Calculated properties

Crystal & Case & Method & Remark & Result \\
\hline
amorphous SiO2 with 4.1 Si-CH3 per nm² & etch step (*O)3Si(CH3) + HF(g) + H2O(g) → (*O)2SiF(CH3) + *OH + H2O(g) (HF breaking the Si-O back bond, with H2O as the proton's relay), at the Si that starts bonded to O at 1.62, O at 1.64, O at 1.67 and C at 1.85 Å, whose 1.62 Å bond breaks, 1.45 nm² cell & r2SCAN+rVV10 & not checked against measurements; a better way to the gas may need less; may include the release of crowding strain; one patch of a glass that a learned potential made; one site of one small amorphous model & energy required to desorb the volatile reaction product 0.58 eV \\
Si(111), with one H on each top Si atom & etch step (*Si)SiCl3 + HCl(g) → *SiH + SiCl4(g) (HCl breaking the last Si-Si back bond; once the site has reacted with 2 HCl), 1.15 nm² cell & r2SCAN+rVV10 & not checked against measurements; a better way to the gas may need less; other bonds change too; the product probably lies well above its usual form & desorption energy of the gaseous reaction product 0.33 eV \\
Si0.5Ge0.5(100)(2×1)-H with all dimer atoms singly H-terminated & reaction Si-H* + SiH(NMe2)3 → Si-SiH(NMe2)2* + HNMe2 (ligand exchange on a hydrogen-ended surface), 1.22 nm² cell & HSE06-D3(BJ)//r2SCAN+rVV10 & not checked against measurements; includes a rearrangement after desorption; one random arrangement of the alloy & energy cost of desorbing the gaseous product from the surface -0.20 eV \\